First-principles data

When MnV<sub>3</sub>P<sub>2</sub> (I4mm) is calculated with PBEsol, the second-order elastic constant C<sub>44</sub> is 108.2 GPa and the largest local spin magnetic moment μ<sub>spin</sub> is 2.293 Bohr magnetons.
We ran DD-r2SCANH on Ca6ZrSe8 (Fm-3m) (-2.25% biaxial strain in the (001) plane, other dimensions held) and found that its theoretical direct band gap is 3.014 eV.
When BeHg<sub>3</sub>S<sub>4</sub> (I-42m) (biaxial ε<sub>∥</sub> = -1%, (001) plane) is calculated with PBEsol, the min. optical phonon freq. at Γ (imag. as negative) is 29.10 1/cm.
We ran HISS on Ni<sub>2</sub>Ge (P6<sub>3</sub>/mmc) ((11-20) biaxial strain, ε<sub>∥</sub> = +1%, ε<sub>⊥</sub> = 0) and found that its theoretical bandgap energy is 0.0 eV.
We ran r2SCAN on Ti<sub>6</sub>CuPd (Pm-3) and found that its DOS within ~0.2 eV of E<sub>F</sub> is 1.217 states/eV per atom.
We ran optB88-vdW on Fe6SiGe2 (P-62m) and found that its E<sub>f</sub> is -0.1 eV per atom.
When K2CsOBr (P4/mmm) is calculated with PBEsol, the mass density is 3.254 g/cm^3, the average nearest-neighbor distance ⟨d<sub>NN</sub>⟩ is 2.878 angstrom and the length of lattice vector a is 5.213 angstrom.
Measurements on PbCl2 (Pnma) find a band gap of 4.86 eV (orthorhombic, 5 K, from n=1 and n=2 excitons, assumed hydrogenic, exciton series). We ran vdW-DF3-opt1 on cotunnite (PbCl2) (Pnma) and found that its theoretical direct band gap is 3.840 eV.